DFT results

Within harmonic transition-state theory on r2SCAN+rVV10//rev-vdW-DF2, the reaction Rh(hfac)(CO)2* → Rh(hfac)(CO)* + CO* on Rh(100) (hfac: hexafluoroacetylacetonate) (remark: the same calculation in rev-vdW-DF2 missed its lab check on barriers) is found to have a log10 of the forward rate coefficient in s⁻¹ at 200 °C of 10.8, a log10 of the forward rate coefficient in s⁻¹ at 300 °C of 11.2, a log10 of the forward rate coefficient in s⁻¹ at 400 °C of 11.5, a log10(k_rev/s⁻¹) at 300 °C, per site at unit coverages of 10.0 and a log10 of the reactive uptake coefficient per gas-surface collision at T = 300 °C of 0.0.